DFT results

DD-PBE0 on HSE06 geometries predicts that Si-site Ge (GeSi) in alpha-quartz O2Si [No. 154] (charge -1, spin 1/2, about C1 symmetry, nucleus: O with 1 Si at 1.59 Å and 1 Ge at 1.88 Å, 1.88 Å from the atom with the most spin, mean of 2 alike) (remark: a lower, rearranged state exists; the sign means little, as η is near 1) has a ¹⁷O CQ of -3.99 MHz.

r2SCAN on HSE06 geometries gives the F–Li complex (FO–LiZn) in GaInO4Zn [No. 10] (Ga and Zn ordered in rows, charge +1, spin 1/2, on the O site with 3 In and 1 Zn at a mean 2.12 Å, about Cs symmetry, nucleus: O with 2 Ga at 1.97 Å and 1 Li at 2.13 Å, with the most spin) a ¹⁷O CQ of -7.97 MHz and a Voronoi spin population of the atom of 0.605 electrons.

r2SCAN on HSE06 geometries predicts that O-site F (FO) in theta-Al2O3 [No. 12] (charge 0, spin 1/2, on the O site with 3 Al at a mean 1.79 Å, about Cs symmetry, nucleus: O with 3 Al at 1.75 to 1.87 Å, 1.75 Å from the atom with the most spin, mean of 2 alike) (remark: this charge is never the stable one) has a ¹⁷O CQ of 2.54 MHz and a Voronoi spin population of the atom of 0.051 electrons.

r2SCAN on HSE06 geometries gives a magnesium–oxygen divacancy (VMg–VO) in B1 MgO (charge +1, spin 1/2, about C4v symmetry, nucleus: O with 5 Mg at 2.14 to 2.24 Å, with the most spin) a ¹⁷O CQ of -11.6 MHz and a Voronoi spin population of the atom of 0.632 electrons.

r2SCAN on HSE06 geometries predicts that O-site S (SO) in monoclinic HfO2 [No. 14] (charge +3, spin 1/2, on the O site with 3 Hf at a mean 2.08 Å, about C1 symmetry, nucleus: O with 4 Hf at 2.10 to 2.26 Å, 2.89 Å from the atom with the most spin) (remark: this charge is never the stable one) has a ¹⁷O CQ of -0.92 MHz and a Voronoi spin population of the atom of 0.017 electrons.

r2SCAN on HSE06 geometries gives the N–vacancy complex (NO–VZn) in wurtzite OZn [No. 186] (charge +1, spin 1, about C1 symmetry, nucleus: O with 1 N at 1.24 Å, part of the defect, 1.24 Å from the atom with the most spin) a ¹⁷O CQ of -6.07 MHz and a Voronoi spin population of the atom of 0.834 electrons.

r2SCAN on HSE06 geometries gives Si on Hf's site in HfZrO4 [Pc] (polar orthorhombic phase, Hf and Zr in alternate (001) planes, charge -1, spin 1/2, about C1 symmetry, nucleus: O with 2 Zr at 2.08 to 2.13 Å and 1 Hf at 2.15 Å, 2.64 Å from the atom with the most spin) a ¹⁷O CQ of -1.05 MHz and a Voronoi spin population of the atom of 0.045 electrons.

r2SCAN on HSE06 geometries gives N on O's site in bixbyite In2O3 [Ia-3] (charge 0, spin 1/2, about C1 symmetry, nucleus: O with 4 In at 2.17 to 2.21 Å, 2.84 Å from the atom with the most spin) a ¹⁷O CQ of 0.80 MHz and a Voronoi spin population of the atom of 0.042 electrons.

r2SCAN on HSE06 geometries predicts that a H interstitial defect (H_i) in zircon-type HfO4Si (charge 0, spin 1/2, about C2 symmetry, nucleus: O with 1 Si at 1.64 Å and 2 Hf at 2.14 to 2.21 Å, 2.04 Å from the atom with the most spin, mean of 2 alike) (remark: this charge is never the stable one; the sign means little, as η is near 1) has a ¹⁷O CQ of -2.66 MHz.

r2SCAN on HSE06 geometries predicts that interstitial O (O_i) in β-Ga2O3 (charge +1, spin 1/2, about C1 symmetry, nucleus: O with 3 Ga at 1.84 to 1.96 Å, 2.44 Å from the atom with the most spin) has a ¹⁷O CQ of 5.03 MHz and a Voronoi spin population of the atom of 0.015 electrons.

r2SCAN on HSE06 geometries gives a vacancy of O in monoclinic ZrO2 [P21/c] (charge -1, spin 1/2, on the O site with 4 Zr at a mean 2.21 Å, about C1 symmetry, nucleus: O with 3 Zr at 2.05 to 2.14 Å, 5.2 Å from the atom with the most spin) a ¹⁷O CQ of -0.69 MHz and a Voronoi spin population of the atom of 0.005 electrons.

r2SCAN on HSE06 geometries gives Ti-site Cu (CuTi) in rutile O2Ti [No. 136] (charge -2, spin 1/2, about C2h symmetry, nucleus: O with 2 Ti at 1.85 to 1.94 Å and 1 Cu at 1.97 Å, 1.97 Å from the atom with the most spin, mean of 2 alike) a ¹⁷O CQ of 2.28 MHz and a Voronoi spin population of the atom of 0.087 electrons.